We ran HSE06 on a substitutional aluminum impurity at the hafnium site in monoclinic hafnium dioxide (P21/c, No. 14) (charge +1, spin 1, about C1 symmetry, nucleus: O with 3 Hf at 2.05 to 2.15 Å, 4.65 Å from the atom with the most spin) (remark: a lower, rearranged state exists) and found that its oxygen-17 hyperfine interaction tensor eigenvalue closest to zero is 0.66 MHz, its oxygen-17 hyperfine interaction tensor eigenvalue with the middle absolute value is 0.86 MHz, its largest-magnitude principal value of the ¹⁷O hyperfine tensor is -21.4 MHz and its core-polarisation term of the isotropic ¹⁷O HFCC is 6.20 MHz.
We ran HSE06 on a substitutional rhenium impurity at the silicon site in low quartz (silicon dioxide) (charge -1, spin 2, about C2 symmetry, nucleus: O with 2 Si at 1.62 to 1.63 Å, 4.28 Å from the atom with the most spin, mean of 2 alike) (remark: the ground state is unsure) and found that its oxygen-17 hyperfine interaction tensor eigenvalue closest to zero is -0.34 MHz, its oxygen-17 hyperfine interaction tensor eigenvalue with the middle absolute value is -0.42 MHz, its largest-magnitude principal value of the ¹⁷O hyperfine tensor is -1.33 MHz and its core-polarisation term of the isotropic ¹⁷O HFCC is 0.17 MHz.